Calculated properties

When gaseous BMe(NC4H8) (name: methyl(pyrrolidino)boron) is calculated with ωB97M-V//ωB97X-D3(BJ) (remark: not checked against measurements; the ion is at best metastable), the adiabatic electron affinity is -0.06 eV.